{"compound": "one Au atom on free-standing graphene with a trivacancy", "method": "HSE06+rVV10 on r²SCAN+rVV10 geometries", "remark": "the same calculation in r2SCAN+rVV10 missed its lab check", "adsorption energy at the most stable site, relative to the isolated atom (positive = bound) [eV]": 5.12, "lowest-energy-site energy with respect to an adatom on the pristine monolayer [eV]": -4.81}
{"compound": "Ni adatom on free-standing 1H-WSe2 monolayer with a WSe_3 vacancy cut from the upper face, one W removed with three of its Se neighbours", "method": "HSE06+rVV10 on r²SCAN+rVV10 geometries", "remark": "the same calculation in r2SCAN+rVV10 missed its lab check", "adsorption energy at the most stable site, relative to the isolated atom (positive = bound) [eV]": 4.02, "lowest-energy-site energy with respect to an adatom on the pristine monolayer [eV]": -2.24}
{"compound": "isolated Mo atom on a suspended pristine 1H-NbS2 monolayer", "method": "RPBE on rev-vdW-DF2 geometries", "remark": "the same calculation in r2SCAN+rVV10 missed its lab check", "adsorption energy at the most stable site, relative to the isolated atom (positive = bound) [eV]": 4.52, "penetration transition-state energy vs. free atom [eV]": -2.44}
{"compound": "Pd adatom on free-standing 1H-phase MoS2 monolayer with three missing S columns about a single ring", "method": "r²SCAN+rVV10", "remark": "this method missed its lab check", "adsorption energy at the most stable site, relative to the isolated atom (positive = bound) [eV]": 4.74, "penetration transition-state energy vs. free atom [eV]": -3.27, "ΔE at the most stable site vs. bulk Pd [eV]": -0.30, "energy of the penetration transition state referenced to bulk Pd [eV]": 1.17, "lowest-energy-site energy with respect to an adatom on the pristine monolayer [eV]": -2.09, "transition-state energy of through-layer migration, adatom on the pristine layer as reference [eV]": -0.62}
{"compound": "aluminium (Al)", "space_group": "Fm-3m, cubic", "system": "Mn_Al + O_i defect complex, cell with 108 lattice sites, defect–defect distance 3.41 Å, 2 bridging host atoms, O 4-fold coordinated to Al", "method": "PBEsol on rescaled r²SCAN geometries", "remark": "not checked against measurements; takes r2SCAN's k-mesh correction, which is too large for this functional; may not be converged with the k-mesh", "binding energy Eb (positive values indicate an attractive interaction) [eV]": 0.006}
{"compound": "K single atom + V_S(top) in free-standing 1H-NbS2 monolayer", "method": "r²SCAN+rVV10 on rev-vdW-DF2 geometries", "remark": "this method missed its lab check; noisy, as this method makes the sheet falsely magnetic; a site away from the opening is lower", "adsorption energy at the most stable site, relative to the isolated atom (positive = bound) [eV]": 3.53, "lowest-energy-site energy with respect to an adatom on the pristine monolayer [eV]": 0.12}
{"compound": "Ni adatom on free-standing N-doped monovacancy graphene, with the 3 atoms around the C vacancy replaced by N", "method": "r²SCAN+rVV10", "remark": "this method missed its lab check", "adsorption energy at the most stable site, relative to the isolated atom (positive = bound) [eV]": 4.83, "penetration transition-state energy vs. free atom [eV]": -3.60, "ΔE at the most stable site vs. bulk Ni [eV]": 0.02, "energy of the penetration transition state referenced to bulk Ni [eV]": 1.24, "lowest-energy-site energy with respect to an adatom on the pristine monolayer [eV]": -3.63, "transition-state energy of through-layer migration, adatom on the pristine layer as reference [eV]": -2.41}
{"compound": "Ru", "space_group": "P63/mmc", "system": "Al-H pair (Al on Ru's site and interstitial H), 96-site supercell, 3.54 Å apart, sharing 2 host neighbours, H beside 6 Ru", "method": "RPBE on rescaled r²SCAN geometries", "remark": "not checked against measurements", "binding energy Eb (positive values indicate an attractive interaction) [eV]": 0.017}